Simulation summary

Within the study of doping limits (r2SCAN+rVV10, against HSE06's band edges), the sodium yttrium telluride NaYTe2 in R-3m, #166 is found to have a p-type doping limit above the VBM of -0.03 eV and an n-type Fermi-level limit below EC of -0.606 eV. Within the study of doping limits (r2SCAN, against HSE06's band edges), the silver zinc indium selenide AgZnInSe3 in C222_1, #20 is found to have a p-type doping limit above the VBM of 0.37 eV and an n-type Fermi-level limit below EC of -0.05 eV. Within the study of doping limits (r2SCAN+rVV10, against HSE06's band edges), Sb3AsTe6 in P2_1/m, #11 is found to have a p-type doping limit above the VBM of -0.10 eV. Within the study of doping limits (r2SCAN, against HSE06's band edges), the silver zinc indium telluride AgZn2InTe4 in I-4, #82 is found to have a p-type doping limit above the VBM of 0.22 eV and an n-type Fermi-level limit below EC of 0.171 eV. Within the study of doping limits (r2SCAN, against HSE06's band edges), the magnesium tantalum oxide Mg4Ta2O9 in P3c1, #158 is found to have a p-type doping limit above the VBM of 2.16 eV and an n-type Fermi-level limit below EC of 0.99 eV. Ga2TeSe2 in Cc was studied in the study of doping limits (r2SCAN+rVV10, against HSE06's band edges), where its p-type doping limit above the VBM equals -0.34 eV, its n-type Fermi-level limit below EC equals 0.14 eV and its larger of the doping-limit offsets EC − E_lim(n) and E_lim(p) − EV equals 0.14 eV. Within the study of doping limits (r2SCAN, against HSE06's band edges), sodium trititanate (Na2Ti3O7) in P2_1/m, #11 is found to have a p-type doping limit above the VBM of 1.99 eV. Within the study of doping limits (r2SCAN, against HSE06's band edges), stannite-type copper magnesium tin selenide is found to have a p-type doping limit above the VBM of 0.21 eV, an n-type Fermi-level limit below EC of 0.25 eV and a larger of the doping-limit offsets EC − E_lim(n) and E_lim(p) − EV of 0.25 eV. Within the study of doping limits (r2SCAN+rVV10, against HSE06's band edges), the rubidium tin arsenide RbSn3As3 in Pnma, #62 is found to have a p-type doping limit above the VBM of -0.47 eV and an n-type Fermi-level limit below EC of -0.16 eV. chalcopyrite CuGaTe2 in I-42d was studied in the study of doping limits (r2SCAN+rVV10, against HSE06's band edges), where its p-type doping limit above the VBM equals -0.41 eV and its n-type Fermi-level limit below EC equals 0.76 eV. Within the study of doping limits (r2SCAN, against HSE06's band edges), Cu2GeTeS2 in Cc is found to have a p-type doping limit above the VBM of -0.48 eV, an n-type Fermi-level limit below EC of 0.43 eV and a larger of the doping-limit offsets EC − E_lim(n) and E_lim(p) − EV of 0.43 eV. the calcium bismuth oxide CaBi4O9 in Cmc2_1, #36 was studied in the study of doping limits (r2SCAN, against HSE06's band edges), where its p-type doping limit above the VBM equals 0.89 eV and its n-type Fermi-level limit below EC equals -0.79 eV. chalcopyrite silver thiogallate was studied in the study of doping limits (r2SCAN, against HSE06's band edges), where its p-type doping limit above the VBM equals -0.15 eV, its n-type Fermi-level limit below EC equals 0.62 eV and its larger of the doping-limit offsets EC − E_lim(n) and E_lim(p) − EV equals 0.62 eV. Within the study of doping limits (r2SCAN, against HSE06's band edges), hollandite titania is found to have a p-type doping limit above the VBM of 1.81 eV and an n-type Fermi-level limit below EC of 0.52 eV. the barium tantalum oxide Ba4Ta2O9 in P321, #150 was studied in the study of doping limits (r2SCAN, against HSE06's band edges), where its p-type doping limit above the VBM equals 1.25 eV and its n-type Fermi-level limit below EC equals 0.25 eV. Bi3AsTe3 in R3m, #160 was studied in the study of doping limits (r2SCAN+rVV10, against HSE06's band edges), where its p-type doping limit above the VBM equals -0.18 eV and its n-type Fermi-level limit below EC equals 0.50 eV. ordered Cd0.8Zn0.2Se in I-4m2, #119 was studied in the study of doping limits (r2SCAN+rVV10, against HSE06's band edges), where its p-type doping limit above the VBM equals -0.24 eV, its n-type Fermi-level limit below EC equals -0.70 eV and its lesser of the p-type doping limit above EV and the n-type doping limit below EC equals -0.70 eV. Within the study of doping limits (r2SCAN, against HSE06's band edges), Ti2SnO6 in P42/mnm is found to have a p-type doping limit above the VBM of 1.21 eV and an n-type Fermi-level limit below EC of -0.02 eV. BaRh2Ge4S6 in Pbca was studied in the study of doping limits (r2SCAN, against HSE06's band edges), where its p-type doping limit above the VBM equals -0.14 eV. Within the study of doping limits (r2SCAN, against HSE06's band edges), CuGePS in Pca2_1, #29 is found to have a p-type doping limit above the VBM of -0.52 eV, an n-type Fermi-level limit below EC of 0.15 eV and a lesser of the p-type doping limit above EV and the n-type doping limit below EC of -0.52 eV. Within the study of doping limits (r2SCAN, against HSE06's band edges), calcite-type ScBO3 in R-3c is found to have a p-type doping limit above the VBM of 0.77 eV. Rb2Te2 in P-62m was studied in the study of doping limits (r2SCAN+rVV10, against HSE06's band edges), where its p-type doping limit above the VBM equals 0.00 eV. ScGeO3 in P-31m, #162 was studied in the study of doping limits (r2SCAN, against HSE06's band edges), where its p-type doping limit above the VBM equals 1.66 eV and its n-type Fermi-level limit below EC equals 0.78 eV. Within the study of doping limits (r2SCAN, against HSE06's band edges), BaZn2O3 in Cmc21 is found to have a p-type doping limit above the VBM of 0.42 eV and an n-type Fermi-level limit below EC of 0.28 eV.